AgSn2 (I4/mcm) by r²SCAN => computed band-gap energy 0.0 eV
K2MnSe2 (Ibam) by r²SCAN => magnetic transition temperature from mean-field theory (MFT) 682 K, Curie–Weiss temperature -702 K
ScRhF6 (R-3) by r²SCAN => average electron effective mass 1.90 m_e
RaSr(O2)2 (C2/m) by r²SCAN => computed band-gap energy 3.1 eV
CsRb2YF6 (C2/m) by r²SCAN => volume per atom 22 Å^3/atom
YHfRu2 (P4/mmm) by r²SCAN => interband ε_2 at 0.5 eV 22, interband ε_2 at 0.75 eV 15, interband ε_2 at 1 eV 7.9, interband ε_2 at 1.25 eV 13, interband ε_2 at 1.5 eV 20, interband ε_2 at 2 eV 17
Pd3Au2Ga (Cmmm) by r²SCAN => DOS at E_F with SOC 0.26 per eV per atom
KSr(CO3)F (P-6m2) by r²SCAN => number of electrons in occupied 3p states per K atom 6.0, barycentre of the filled part of the K 3p band referenced to the valence band edge E_v -12.12 eV, number of electrons in occupied 2p states per C atom 1.4, barycentre of the filled part of the C 2p band referenced to the valence band edge E_v -5.60 eV, number of electrons in occupied 2p states per O atom 4.9, barycentre of the filled part of the O 2p band referenced to the valence band edge E_v -2.77 eV